DFT results

## tetragonal (P42/nmc) Hf0.5Zr0.5O2 with Y on 12.5% of the cation sites, Ge on 6.25% of the cation sites and compensating vacancies on 3.12% of the O sites, stress-free, one quasi-random Hf13Zr13Y4Ge2O62 cell
r²SCAN+rVV10 results
remark: this method missed its lab check; the tetragonal cell is distorted, and is tetragonal only on average
εr^S (static, mean): 33.5
smallest principal value of εr^S (static): 30.0
median principal value of the static relative permittivity tensor, constant strain: 33.1
highest principal static k value at fixed strain: 37.4